Calculated properties

formula	space group	system	experimental value	method	remark	result
Y₂Sc₅GaN₈	P4/mmm	biaxial ε_∥ = +1%, (001) plane	-	DFT-PBEsol	without LO-TO splitting	top zone-centre optical mode 644 cm^-1
NbMoRu₆	P4/mmm	biaxial ε_∥ = +3%, (001) plane	-	rev-vdW-DF2	-	DOS near E_F (about ±0.2 eV) 1.075 states/eV per atom; E_strain 29.50 meV atom⁻¹; average in-plane stress (σ_xx + σ_yy)/2 (tensile > 0) 10.52 GPa
CdAlInTe₄	I4̄	at p = 3 GPa	-	HSE06@PBE	-	calculated band gap E_g 1.57 eV
WReSe₄	P2₁/m	-	-	optB88-vdW	-	formation energy from the elements -0.36 eV atom⁻¹
LiAsO₃	R3̄c	-	LiAsO3 (C2/c): density = 3.66 g/cm³ (single crystal, pycnometry)	DFT-PBEsol	-	cell length a 5.116 angstrom; cell parameter along the c axis 14.57 angstrom; mass density 3.919 g/cc; mean nearest-neighbour distance 1.755 angstrom; shortest Li–neighbor distance in the first coordination shell 2.109 angstrom; longest Li–X distance (X = first-shell neighbor) 2.109 angstrom
MnRuO₃	R3c	under biaxial strain of +2% in the (0001) plane, other dimensions fixed	-	DFT-PBE	-	DOS near E_F (about ±0.2 eV) 0.431 states/eV per atom; spin polarization near the Fermi level 97.96 %; maximum atom-resolved spin moment 3.196 Bohr magnetons; average in-plane stress (σ_xx + σ_yy)/2 (tensile > 0) 6.805 GPa
TiZrS3Se	P3m1	-	-	DFT (LDA)	doubtful: it includes the strain energy of another functional's geometry	formation energy from the elements -1.58 eV atom⁻¹
Bi₂STe₂	-	2D sheet	-	PBE0@PBE	doubtful	ionization potential 6.79 eV